Simulation summary

Task: estimate the PBEsol result for Pb2ZrHfBa4O12 (I4/mmm, No. 139) (remark: doubtful).
Answer: hole eff. mass (directional harmonic avg.) 0.839 m_0

Task: estimate the PBEsol result for HfTiSnSiO8 (I-4m2).
Answer: hole eff. mass (directional harmonic avg.) 1.405 m_0 and largest normal-mode wavenumber at the simulation cell's Brillouin-zone center 974.2 cm^-1